Computed values

Compound, Symmetry, System, Method, Remark, Formation energy [eV]
Rh₃Sn, "P6₃/mmc, hexagonal", "neutral tin on the rhodium site (Sn_Rh), 24-atom cell, Sn-rich", HSE06 hybrid DFT, doubtful: it includes the strain energy of another functional's geometry, -0.68
LaAu₄ZnAl₂, "R-3m, rhombohedral", "neutral aluminum on the gold site (Al_Au) (4-fold site), 32-atom cell, from the pure elements", r2SCAN meta-GGA, -, 0.86
V₂ReMoS₈, "Pmm2, orthorhombic", "neutral molybdenum self-interstitial (Moᵢ), 24-atom cell, from the pure elements", TM, doubtful: it includes the strain energy of another functional's geometry, 2.24
SnGe₂Si₃N₈, "R-3m, rhombohedral", "neutral nitrogen vacancy defect (v_N) (next to 1 Ge and 3 Si), 28-atom cell, from the pure elements", r2SCAN meta-GGA, -, 3.90
MgAu₅Bi, "P4/mmm, tetragonal", "neutral gold on the bismuth site (Au_Bi), 28-atom cell, from the pure elements", PET-MAD-S 1.6 (machine-learned potential), -, 0.31
BaPtP₂, "P2/m, monoclinic", "neutral phosphorus vacancy defect (v_P), 32-atom cell, from the pure elements", vdW-DF2, doubtful: it includes the strain energy of another functional's geometry, 1.36
Ag₆Zn₆Sn, "C2/m, monoclinic", "neutral boron interstitial defect (Bᵢ), 26-atom cell, from the pure elements", r2SCAN meta-GGA, -, 2.02
KNiIrCl6, P312, "neutral H interstitial, 27-atom cell, from the pure elements", HSE06 hybrid DFT, doubtful: it includes the strain energy of another functional's geometry, 1.39
HgZn₃S₃Te, "R3m, rhombohedral", "neutral sulfur vacancy defect (v_S) (site 3 of 3), 32-atom cell, from the pure elements", PET-OMat-S (machine-learned potential), -, 3.61
Zr₂TiMoC₄, "C2/m, monoclinic", "neutral carbon vacancy defect (v_C) (next to 1 Mo, 2 Ti and 3 Zr), 32-atom cell, from the pure elements", HSE06 hybrid DFT, doubtful: it includes the strain energy of another functional's geometry, 0.15
Pb₄S₃Se, "P2/m, monoclinic", "neutral selenium vacancy defect (v_Se), 32-atom cell, from the pure elements", r2SCAN meta-GGA, doubtful: it includes the strain energy of another functional's geometry, 2.29
Na₂InBiI₆, "R3, rhombohedral", "neutral indium on the sodium site (In_Na) (site 1 of 2), 40-atom cell, from the pure elements", HSE06 hybrid DFT, doubtful: it includes the strain energy of another functional's geometry, 1.96
UNi₄Sn, "F-43m, cubic", "neutral nickel on the tin site (Ni_Sn), 24-atom cell, from the pure elements", DFT (PBEsol), -, -0.77
Sr₄YTe₅, "I4/m, tetragonal", "neutral tellurium vacancy defect (v_Te) (next to 4 Sr and 2 Y), 30-atom cell, from the pure elements", PET-OMAD-S (machine-learned potential), -, 3.83
Zn₅SSe₂Te₂, "Cm, monoclinic", "neutral zinc vacancy defect (v_Zn) (next to 1 S and 3 Se), 30-atom cell, from the pure elements", DFT-LDA, doubtful: it includes the strain energy of another functional's geometry, 3.02
WGeAs, C2/m, "neutral N interstitial, 36-atom cell, from the pure elements", DFT-LDA, doubtful: it includes the strain energy of another functional's geometry, 0.77